DFT results

| formula | space group | case | functional | remark | electron affinity [eV] |
|---|---|---|---|---|---|
| InTl₂GaSe₄ (110) surface | P2/m, #10 | 17.0 Å thin film | DFT-PBEsol | - | 4.47 |
| Sn₂Ge₂SSe₃ | Pm, #6 | ultrathin sheet, 1-layer-thick film | HSE06@PBE | doubtful | 3.76 |